We ran RPBE on NH$_{2}$ adsorbate on a clean TiN(100) substrate (undissociated, 0.86 molecules/nm²) and found that its closest bonding distance of adsorbate N to surface Ti is 1.97 Å.
When NH3 adsorbed on fluorinated rutile TiO2(110), with 5.2 terminal F and 5.2 bridging F per nm² (coverage 0.87 per nm², intact) is calculated with r2SCAN+rVV10 (remark: the surface is metastable, as it has a lower form), the closest bonding distance of adsorbate N to surface Ti is 2.23 Å, the shortest H-bond distance r(H···F), adsorbate N-H donor is 2.02 Å and the largest Δd(N-H) on adsorption is 0.004 Å.